cubic TlGa15As16 [I-43m] by r2SCAN -> K0 70 GPa
Pt10Ag7GaB2 [Cm] by r2SCAN -> magnetization M 0.00 μ_B/atom
hexagonal Be3Rh2I12 [P622] by HSE06 -> computed smallest direct gap 2.40 eV, computed band gap including spin-orbit coupling 2.26 eV
triclinic PtIr6Sb6Te4S6 [P1] by HSE06 -> computed energy gap 0.96 eV
NaSc2Al7C7 [P-6m2] by r2SCAN -> shear elastic modulus 96 GPa, tensile modulus 234 GPa
Sc2Ru [I4/mmm], (001) surface by r2SCAN -> work function 3.13 eV
monoclinic PdRhTe4 [P21/c] by r2SCAN+rVV10 -> formation energy from the elements -0.39 eV/atom
MS2-LiB [P63/mmc] by r2SCAN+rVV10 -> formation energy from the elements -0.18 eV/atom
monoclinic Li4ZnGe2Te3S4 [C2] by an optimally tuned hybrid (PBE-based) -> optimally tuned short-range exact-exchange fraction 33.9 %, WF spread Ω for the orbital used to tune the hybrid 2.91 Å²
trigonal Ni3Ga3Sn [P-3m1] by r2SCAN -> formation energy from the elements -0.29 eV/atom
hexagonal Th2Mg3Bi3 [P63/mcm] by r2SCAN+rVV10 -> V/N 29.3 Å^3/atom
pyrochlore Gd2Zr2O7 by r2SCAN (remark: with most of the surface rearranged) -> weighted surface energy γ̄ (Wulff shape) 1.23 J m⁻², percentage of total facet area from the dominant form in the equilibrium morphology 100 %, flatness of the equilibrium crystal shape 1, elongation of the equilibrium crystal shape 1, sphericity of the Wulff shape 0.93, formation energy E_f of 5 nm NPs -3.613 eV/atom
cubic Mo3As [Pm-3n], slab: large by RPBE (remark: −1.15 eV on another face) -> RPBE adsorption energy of O -0.91 eV
triclinic CuPd(HCO3)(NO3)3 [P-1] by r2SCAN+U+rVV10 -> mass per unit volume 3.16 g/cm³, energy above the convex hull of competing phases 44 meV/atom
orthorhombic Tb2Te2Se [Pnma] by r2SCAN+rVV10 (remark: 4f moments left out) -> magnetization M 0.00 μ_B/atom
hexagonal Sr3Ca3RhPd2 [P-62m] by BEEF-vdW -> V/N 29.9 Å^3/atom